DFT results

- La2SnSi2 [Cmmm]: DFT-r2SCAN theoretical E_g 0.00 eV